Computed values

[Stillinger-Weber (force field)] CdZnSSe (space group Pmm2): atomic volume = 24 Å³ per atom